Calculated properties

* beta-silicon nitride, Si vacancy, q = 0, S = 1, approx. Cs point group: PBEsol on HSE06 geometries total net spin on nitrogen atoms 1.97 electrons, total net spin on silicon atoms 0.03 electrons